At the DFT (LDA) level, TiSiC₂ (P6₃mc, No. 186) (under biaxial strain of +1.5% in the (0001) plane) shows a calculated band gap of 0.99 eV.